Simulation summary

formula & system & functional & remark & C_Q(¹⁷O) [MHz] & electric field gradient asymmetry parameter \\
\hline
melt-quenched amorphous InGaZnO4 (quench rate 3 K/ps) & O atom (bonded to 1 In, 2 Ga and 1 Zn; 3.19 Å from the defect) at an O vacancy holding one H (charge +1; as H on metal; the missing O was bonded to 2 Ga and 2 Zn; nearest metals Zn at 1.6 Å, Zn at 2.2 Å, Ga at 2.3 Å, Ga at 2.6 Å and Ga at 3.5 Å) & DFT (r2SCAN) & such values missed their lab check; a learned potential made the glass & -1.78 & 0.69 \\